DyMnSi (space group Pnma) | r²SCAN (remark: 4f levels left out) | calculated energy band gap 0.00 eV
AlBaGeH (space group P3m1) | HSE | calculated energy band gap 1.21 eV
Al3BC3 (space group P63/mmc) | r²SCAN | calculated energy band gap 2.14 eV
Ca2ScNbO6 (space group R3) | r²SCAN | calculated energy band gap 4.08 eV
half-Heusler AsIrTi | HSE | calculated energy band gap 1.62 eV
AlCsO$_4$Si (space group F-43m) | HSE | calculated energy band gap 6.54 eV
Cu$_4$Sc$_3$Si$_4$ (space group Immm) | r²SCAN | calculated energy band gap 0.00 eV
GeHg$_2$S$_4$ (space group I-4) | HSE | calculated energy band gap 2.01 eV